Within DFT (r2SCAN), MgZn3O4 [C2/m, #12] is found to have a lattice parameter a of 11.03 Å, a cell parameter along the b axis of 6.511 Å, a c of 5.520 Å and a conventional unit cell angle β of 90.07 deg.
Within PET-MAD-S 1.6 (machine-learned potential), In2AlGa2P3S3 [Pmm2, #25] is found to have a formation energy of -0.65 eV per atom.